Relaxed structures from a DFT study of an extra O atom in amorphous Ta2N

They can include metastable forms, forms that only their symmetry keeps from distorting, and reference structures, such as a clean host or a free molecule. Many lattices were held, and may come from another functional. Learned potentials proposed many of the starting structures, and made any amorphous part.

A cell of the glass after its guest was taken out (36 N and 72 Ta atoms), relaxed in r2SCAN:
108
Lattice="11.5952 0.0112 0.1437 0.0127 11.5735 0.2392 0.1393 0.2396 11.2834" pbc="T T T"
Ta 4.683 2.844 0.278
Ta 6.448 5.419 0.442
N 1.504 6.376 0.354
Ta 3.479 10.489 0.388
Ta 11.133 7.301 0.554
Ta 0.72 10.282 0.665
Ta 6.284 9.992 0.829
N 6.472 1.788 0.923
Ta 3.505 5.65 0.881
Ta 9.387 9.76 0.987
N 9.25 7.601 1.271
Ta 2.335 1.335 1.419
Ta 1.08 4.136 1.408
N 10.737 5.103 1.523
N 5.076 4.418 1.682
Ta 7.945 0.544 1.953
Ta 8.613 5.404 2.015
Ta 1.806 7.67 1.968
Ta 7.359 7.816 1.972
Ta 10.005 2.991 2.246
N 4.636 10.235 2.162
Ta 4.969 0.71 2.272
Ta 4.391 8.076 2.487
N 7.914 9.947 2.515
Ta 6.75 3.148 2.568
Ta 11.457 0.459 2.883
Ta 3.718 3.358 2.982
Ta 11.504 9.142 3.239
Ta 2.677 10.354 3.194
Ta 5.7 5.674 3.324
N 8.305 2.153 3.451
Ta 10.972 5.896 3.497
N 6.281 7.692 3.729
Ta 6.14 9.875 3.773
Ta 2.118 5.517 3.897
N 0.837 7.33 3.901
N 9.86 7.982 3.939
Ta 2.519 1.184 4.336
N 5.411 3.841 4.285
Ta 9.058 9.956 4.319
Ta 0.37 3.122 4.408
N 4.095 9.134 4.435
Ta 8.683 3.999 4.58
Ta 9.48 1.152 4.71
N 2.523 3.417 4.664
Ta 8.24 6.949 4.707
N 0.402 5.12 5.096
Ta 2.338 8.116 5.078
Ta 0.524 10.731 5.336
Ta 5.437 2.311 5.572
Ta 5.309 7.691 5.559
Ta 11.009 7.911 5.7
N 10.292 2.764 5.781
Ta 4.22 5.074 5.755
Ta 4.349 10.73 5.853
N 8.403 11.314 5.907
N 3.766 1.169 5.99
N 7.294 2.857 6.404
Ta 10.3 5.327 6.457
Ta 7.054 9.811 6.522
Ta 6.919 5.147 6.636
Ta 2.611 3.023 6.707
Ta 1.543 5.779 6.829
Ta 11.584 1.416 7.042
N 5.217 6.338 7.241
N 5.103 9.065 7.176
Ta 9.824 10.64 7.334
Ta 7.389 0.691 7.412
Ta 8.979 7.927 7.519
Ta 1.037 8.912 7.522
Ta 9.101 3.063 7.602
N 9.534 1.047 7.8
N 0.28 10.897 7.795
Ta 3.572 7.632 7.902
Ta 4.162 1.075 8.037
N 1.859 1.688 8.133
Ta 6.219 3.02 8.408
Ta 6.502 7.703 8.367
Ta 0.393 3.606 8.478
N 1.534 7.098 8.536
N 10.144 4.677 8.591
N 2.753 9.482 8.577
Ta 11.067 6.669 8.831
Ta 8.15 5.268 9.05
Ta 4.812 10.127 8.986
Ta 5.001 5.424 9.209
Ta 1.869 11.281 9.162
Ta 7.815 10.011 9.487
N 4.69 2.08 9.735
Ta 10.786 9.562 9.75
Ta 9.308 0.826 9.844
Ta 1.956 5.528 9.874
Ta 2.605 2.596 9.98
N 3.66 6.926 10.032
N 6.456 4.228 10.168
Ta 6.278 0.817 10.266
Ta 2.23 8.474 10.367
N 3.589 4.421 10.481
Ta 8.693 7.574 10.545
N 0.823 3.679 10.615
N 1.927 0.696 10.812
Ta 10.532 4.73 10.819
Ta 5.365 7.974 10.816
N 10.818 11.335 11.035
Ta 8.107 3.151 11.145
N 8.566 5.372 11.134
Ta 11.469 1.77 11.433
N 8.051 11.33 11.351

A cell of the glass with one added O atom (36 N, 1 O and 72 Ta atoms), relaxed in r2SCAN:
109
Lattice="11.5952 0.0112 0.1437 0.0127 11.5735 0.2392 0.1393 0.2396 11.2834" pbc="T T T"
Ta 4.702 2.853 0.256
N 1.542 6.415 0.332
Ta 6.45 5.441 0.437
Ta 11.175 7.319 0.483
Ta 3.661 10.292 0.538
Ta 0.799 10.289 0.614
Ta 6.399 9.964 0.794
N 6.49 1.77 0.886
Ta 3.498 5.621 0.879
Ta 9.439 9.82 1.008
N 9.307 7.631 1.251
Ta 2.36 1.268 1.424
Ta 1.045 4.059 1.403
N 10.769 5.133 1.516
N 5.099 4.419 1.67
Ta 8.018 0.579 1.916
Ta 1.882 7.716 1.914
Ta 8.646 5.408 1.992
Ta 7.424 7.852 1.98
Ta 4.965 0.702 2.2
Ta 10.009 3.013 2.219
Ta 4.524 8.023 2.36
Ta 6.757 3.133 2.519
N 7.94 9.967 2.539
Ta 11.373 0.441 2.738
Ta 3.741 3.351 2.958
Ta 11.543 9.107 3.157
Ta 2.731 10.335 3.2
Ta 5.798 5.658 3.324
N 8.293 2.141 3.442
Ta 11.004 5.936 3.489
N 6.422 7.676 3.739
Ta 6.134 10.005 3.677
Ta 2.141 5.497 3.843
N 0.906 7.33 3.887
N 9.927 7.984 3.925
N 5.424 3.831 4.247
N 4.259 9.081 4.241
Ta 0.433 3.105 4.314
Ta 9.139 9.936 4.278
Ta 2.543 1.202 4.389
Ta 8.689 3.981 4.548
N 2.559 3.419 4.637
Ta 9.514 1.158 4.688
Ta 8.327 6.884 4.683
N 0.436 5.09 5.035
Ta 2.389 8.218 5.024
Ta 0.417 10.819 5.189
N 2.455 10.577 5.381
Ta 5.382 7.725 5.495
Ta 5.483 2.375 5.605
N 10.285 2.812 5.72
Ta 4.237 5.131 5.697
Ta 11.035 7.979 5.739
N 8.432 11.29 5.848
Ta 4.482 10.869 5.868
N 3.8 1.294 6.017
N 7.332 2.882 6.435
Ta 10.363 5.279 6.429
Ta 7.108 9.77 6.459
Ta 6.952 5.176 6.64
Ta 2.623 3.084 6.686
Ta 1.548 5.837 6.784
Ta 11.569 1.54 6.952
N 5.122 9.13 7.102
N 5.239 6.363 7.201
Ta 7.391 0.662 7.345
Ta 9.871 10.612 7.273
Ta 8.838 7.829 7.437
Ta 1.211 9.058 7.424
Ta 9.153 3.077 7.636
O 0.489 11.082 7.585
N 9.555 1.022 7.731
Ta 3.606 7.668 7.833
N 10.762 8.655 7.802
Ta 4.192 1.141 8.045
N 1.887 1.74 8.126
Ta 6.298 3.016 8.44
Ta 6.436 7.748 8.391
Ta 0.403 3.669 8.452
N 1.557 7.199 8.456
N 2.86 9.557 8.544
N 10.152 4.735 8.599
Ta 11.055 6.724 8.762
Ta 8.152 5.309 9.049
Ta 4.842 10.196 8.953
Ta 4.998 5.425 9.175
Ta 1.972 11.36 9.201
Ta 7.834 10.027 9.459
N 4.708 2.107 9.736
Ta 9.318 0.843 9.788
Ta 1.96 5.586 9.83
Ta 10.787 9.549 9.777
Ta 2.59 2.635 9.979
N 3.672 6.956 9.964
N 6.456 4.247 10.179
Ta 6.3 0.825 10.302
Ta 2.25 8.511 10.29
N 3.586 4.456 10.463
N 0.818 3.706 10.594
Ta 8.637 7.604 10.578
N 1.937 0.751 10.799
Ta 10.555 4.777 10.806
Ta 5.339 7.971 10.813
N 10.883 11.32 10.932
Ta 8.133 3.17 11.122
N 8.579 5.4 11.122
N 8.115 11.341 11.315
Ta 11.462 1.766 11.366

A cell of the glass after its guest was taken out (36 N and 72 Ta atoms), relaxed in r2SCAN:
108
Lattice="11.5952 0.0112 0.1437 0.0127 11.5735 0.2392 0.1393 0.2396 11.2834" pbc="T T T"
Ta 4.68 2.852 0.27
N 1.54 6.409 0.332
Ta 6.446 5.439 0.433
Ta 11.184 7.318 0.481
Ta 3.659 10.293 0.531
Ta 0.811 10.301 0.628
Ta 6.403 9.969 0.795
N 6.486 1.775 0.88
Ta 3.496 5.624 0.874
Ta 9.441 9.811 0.997
N 9.308 7.631 1.231
Ta 2.38 1.271 1.429
Ta 1.056 4.065 1.403
N 10.769 5.129 1.51
N 5.09 4.426 1.677
Ta 8.011 0.578 1.913
Ta 1.89 7.726 1.908
Ta 8.641 5.405 1.981
Ta 7.428 7.85 1.973
Ta 4.977 0.704 2.207
Ta 10.007 3.013 2.226
Ta 4.534 8.03 2.366
Ta 6.755 3.133 2.517
N 7.947 9.968 2.532
Ta 11.358 0.455 2.726
Ta 3.728 3.357 2.975
Ta 11.529 9.097 3.137
Ta 2.733 10.345 3.22
Ta 5.803 5.658 3.329
N 8.285 2.148 3.453
Ta 10.996 5.926 3.485
N 6.427 7.685 3.739
Ta 6.146 10.004 3.678
Ta 2.129 5.493 3.85
N 0.895 7.329 3.875
N 9.908 7.989 3.913
N 4.258 9.103 4.247
Ta 0.413 3.103 4.34
N 5.418 3.829 4.251
Ta 9.146 9.949 4.283
Ta 2.531 1.182 4.415
Ta 8.68 3.993 4.556
Ta 9.509 1.177 4.706
N 2.553 3.402 4.663
Ta 8.319 6.894 4.692
N 0.439 5.089 5.04
Ta 2.391 8.212 5.011
Ta 0.366 10.84 5.158
Ta 5.379 7.729 5.498
N 2.378 10.486 5.498
Ta 5.481 2.371 5.606
N 10.299 2.821 5.744
Ta 4.227 5.122 5.699
Ta 11.036 7.983 5.727
N 8.411 11.303 5.84
Ta 4.439 10.831 5.864
N 3.806 1.261 6.022
N 7.33 2.909 6.423
Ta 10.367 5.29 6.425
Ta 7.106 9.786 6.466
Ta 6.943 5.191 6.641
Ta 2.61 3.06 6.709
Ta 1.548 5.851 6.797
Ta 11.585 1.43 7.004
N 5.124 9.124 7.108
N 5.229 6.373 7.204
Ta 9.907 10.599 7.241
Ta 1.213 9.225 7.346
Ta 7.415 0.66 7.352
Ta 8.855 7.838 7.449
Ta 9.157 3.071 7.626
N 9.541 1.022 7.71
Ta 3.585 7.677 7.824
N 10.802 8.68 7.778
Ta 4.198 1.135 8.052
N 1.826 1.651 8.104
Ta 6.299 3.018 8.426
Ta 0.406 3.654 8.439
Ta 6.439 7.752 8.39
N 1.56 7.217 8.457
N 2.878 9.543 8.542
N 10.164 4.741 8.588
Ta 11.068 6.746 8.763
Ta 8.159 5.31 9.039
Ta 4.851 10.19 8.96
Ta 4.998 5.421 9.175
Ta 2.022 11.313 9.237
Ta 7.84 10.032 9.465
N 4.721 2.109 9.742
Ta 10.842 9.603 9.742
Ta 9.353 0.828 9.777
Ta 1.958 5.573 9.83
Ta 2.598 2.611 9.951
N 3.672 6.953 9.954
N 6.464 4.253 10.162
Ta 6.308 0.829 10.289
Ta 2.231 8.497 10.258
N 3.584 4.447 10.462
N 0.815 3.697 10.584
Ta 8.648 7.607 10.559
N 1.932 0.773 10.824
Ta 10.558 4.775 10.793
Ta 5.331 7.973 10.816
N 10.882 11.321 10.991
Ta 8.135 3.168 11.114
N 8.581 5.396 11.114
N 8.124 11.356 11.321
Ta 11.483 1.768 11.379
